{"formula": "transition state of the gas-phase ligand exchange Ti(N(CH3)2)4 + SiH2I2 → Ti(N(CH3)2)3I + SiH2IN(CH3)2", "case": "singlet path", "xc": "ωB97X-D3(BJ)", "magnitude of the imaginary frequency [cm-1]": 59, "total Hirshfeld charge on the first reactant's atoms [e]": 0.20}
{"formula": "t-Hf0.5Zr0.5O2 (001) slab in vacuum (P42/nmc, 6 cation layers)", "case": "indexed on a 3.6 × 3.6 × 5.2 Å cell, Hf and Zr in alternate planes, with 1 × (O replaced by 2 Cl) on each face per 26 Å² cell", "xc": "r²SCAN+rVV10", "remark": "not checked against measurements; it may have no barrier to the lower form; only metastable", "surface stress along the cell's 5.06 Å edge (positive if tensile) [N/m]": -5.30, "surface stress perpendicular to the cell's 5.06 Å edge (positive if tensile) [N/m]": -5.81, "magnitude of the shear surface stress along the cell's 5.06 Å edge [N/m]": 0.40}
{"formula": "clean InP(110) slab", "case": "surface In atom (bonded to 3 P, and to Si of the adsorbate; 0.2 Å below the adsorbate-free surface's top heavy atom) beside the adsorbed product of the step Si2Cl6 → SiCl3* + SiCl3* (SiCl3 = trichlorosilyl), coverage 0.68 per nm²", "xc": "HSE06 ΔSCF on r²SCAN+rVV10 geometries", "remark": "its lab check passed, but had no case like this; its calibration, in a metal, may not carry over; the product may have lower forms", "core-level In 3d5/2 binding energy (from the vacuum level of the adsorbate-free surface, calibrated to one measured line) [eV]": 449.28}
{"formula": "zb-ZnS(110) with one H2S per outermost Zn, 1/3 dissociated into SH + H", "case": "N atom (in C5H16NSi, which has no bond to the surface; bonded to H, 2 C and Si; donating an H bond to S) of reacted SiMe3(NMe2) (turned into C5H16NSi (with H from the slab, with no bond to the surface)), coverage 0.82 per nm²", "xc": "PBEsol ΔSCF on r²SCAN+rVV10 geometries", "remark": "its lab check passed, but had no case like this; the surface is metastable, as it has a lower form; other products may be lower", "core-level N 1s binding energy (from the vacuum level of the adsorbate-free surface, calibrated to one measured line) [eV]": 406.31}
{"formula": "a bilayer of MoSSe (Se-Mo-S from the bottom) on MoSSe (S-Mo-Se from the bottom) in AbA BcB stacking", "case": "at +2% biaxial strain, sites lettered from the bottom, anions in capitals", "xc": "optB86b-vdW", "remark": "not checked against measurements; sensitive to the choice of valence shells", "interlayer spacing between the facing atomic planes [Å]": 3.185}
{"formula": "the gas-phase ligand exchange WH(O)F3 + SiH4 → WH2(O)F2 + SiH3F", "xc": "transition-state theory with Eckart tunneling on r²SCAN-D4//ωB97X-D3(BJ) (ωB97X-V for some structures)", "remark": "not checked against measurements; part of the path wasn't followed, so the barrier may be higher", "log10 of the rate constant in cm³ molecule⁻¹ s⁻¹ (100 °C, high-pressure limit)": -24.0, "log10 of the rate constant in cm³ molecule⁻¹ s⁻¹ (200 °C, high-pressure limit)": -21.7, "log10 of the rate constant in cm³ molecule⁻¹ s⁻¹ (300 °C, high-pressure limit)": -20.2, "log10 of the rate constant in cm³ molecule⁻¹ s⁻¹ (400 °C, high-pressure limit)": -19.2}
{"formula": "amorphous Ga-Zn-O with Ga:Zn = 1:1", "case": "O atom (bonded to 2 Ga and 1 Zn; 3.56 Å from the defect) at interstitial H (charge -1; as a hydroxyl; nearest metals Zn at 2.4 Å, Zn at 2.4 Å, Zn at 2.5 Å, Zn at 2.6 Å and Ga at 2.7 Å)", "xc": "HSE06 on r²SCAN geometries", "remark": "such values missed their lab check; a learned potential made the glass; metals trap two of the electrons; includes a lasting rearrangement of the glass", "quadrupole coupling C_Q of ¹⁷O [MHz]": 5.54}
{"formula": "(10-14) FeCl2", "case": "reaction Fe(CO)* + CO(g) → Fe(CO)2* at a top Fe atom (originally bonded to 5 Cl), 1.50 nm² cell", "xc": "r²SCAN+rVV10", "remark": "not checked against measurements; another spin state is close in energy", "reaction energy of the ligand's uptake [eV]": -0.10}
{"formula": "beta-gallia", "case": "Ge-Al pair (Ge_Ga–Al_Ga), charge +1, on the Ga site with 6 O at 1.94 to 2.07 Å and the Ga site with 4 O at 1.84 to 1.87 Å", "xc": "DFT-r2SCAN", "remark": "such values missed their lab check", "initial-state O 1s binding-energy shift from the perfect crystal (one atom 3.1 Å from the defect's centre) [eV]": 0.78, "initial-state O 1s binding-energy shift from the perfect crystal (one atom 3.6 Å from the defect's centre) [eV]": 0.20}
{"formula": "amorphous In-Ga-Zn-O (In:Ga:Zn = 1:1:4)", "case": "H atom (neighbours Zn at 1.64 Å (which has 3 O), Zn at 1.78 Å (5 O); nearest O at 2.54 and 2.69 Å) at interstitial H (charge -1; as H on metal; nearest metals Zn at 1.6 Å, Zn at 1.8 Å, Zn at 2.7 Å, Zn at 3.0 Å and Ga at 3.1 Å)", "xc": "HSE06 on r²SCAN geometries", "remark": "such values missed their lab check, which had only other elements; a learned potential made the glass; usually not the lowest form at this charge", "quadrupole coupling C_Q of ²H [MHz]": 0.052, "field-gradient asymmetry η": 0.64}
{"formula": "gaseous SnMe3(OiPr)", "case": "name: isopropoxotrimethyltin", "xc": "binary-encounter-Bethe (BEB) theory on G0W0 levels//ωB97X-D3(BJ)", "remark": "not checked against measurements", "total electron-impact ionization cross section at 10 eV [Å²]": 0.0850, "total electron-impact ionization cross section at 12 eV [Å²]": 0.881, "total electron-impact ionization cross section at 15 eV [Å²]": 3.20, "total electron-impact ionization cross section at 20 eV [Å²]": 8.98, "total electron-impact ionization cross section at 30 eV [Å²]": 17.1, "total electron-impact ionization cross section at 50 eV [Å²]": 23.4}
{"formula": "borophosphosilicate glass with three B and two P to 14 Si (modelled as Si28B6P4O75)", "case": "reaction B-O + H2S → B-SH + H-O of one molecule with one B-O bond, at one 1.38 Å bond picked as typical, with the attacked B bonded to 3 O, and the leaving O to 1 B and 1 P at an angle of 142° to the bond", "xc": "r²SCAN on r²SCAN+rVV10 geometries", "remark": "not checked against measurements; the glass is a bond-switching model", "energy of the molecule beside the bond before it reacts (relative to the free gas and the empty glass) [eV]": 0.19}